First-principles data

In5GaAs3PSb2 (P1), +2.4% biaxial strain in the (010) plane, other dimensions held by PET-MAD-S 1.6 (machine-learned potential) → softest optical mode frequency at q = 0 (negative if unstable) 49.91 1/cm
Al₄GaN₅ (I4/m, #87) by r²SCAN → softest optical mode frequency at q = 0 (negative if unstable) 248.4 1/cm
Sr2HgP2 (I4/mmm) by PBEsol+D3 → softest optical mode frequency at q = 0 (negative if unstable) 40.25 1/cm
PdNa₂F₆ (P-3m1, #164), at 5 GPa by PBEsol → softest optical mode frequency at q = 0 (negative if unstable) -123.6 1/cm, mean high-frequency relative permittivity 2.795, isotropically averaged refractive index n(λ → ∞) 1.672, linear birefringence (e-ray index minus o-ray index) -0.124
CuAlBr4 (I-4), on the lattice of CuAlCl4 by SOGGA → softest optical mode frequency at q = 0 (negative if unstable) 59.35 1/cm
CdHgC₄N₄S₄ (I-4, #82), -3% uniaxial strain along [100] by PBEsol → softest optical mode frequency at q = 0 (negative if unstable) 29.96 1/cm, mean high-frequency relative permittivity 3.410, isotropically averaged refractive index n(λ → ∞) 1.847; vs measured: unstrained CdHgC4N4S4 (I-4): refractive index = 1.7489 (single crystal, at 656.3 nm, along c, 293 K)
zinc-blende CdTe, -1.6% uniaxial strain along [110] by r²SCAN → softest optical mode frequency at q = 0 (negative if unstable) 136.6 1/cm
MgGa2GeO6 (R3), on the lattice of MgGa2SnO6 by PBEsol → softest optical mode frequency at q = 0 (negative if unstable) 143.9 1/cm, mean high-frequency relative permittivity 4.364, isotropically averaged refractive index n(λ → ∞) 2.089, linear birefringence (e-ray index minus o-ray index) -0.034